Simulation summary

formula & space group & system & method & surface energy [J/m2] \\
\hline
BiSb2Te4 & R-3m & (10-11) surface, ending in Te over Sb, Te and Bi & r2SCAN+rVV10 & 0.37 \\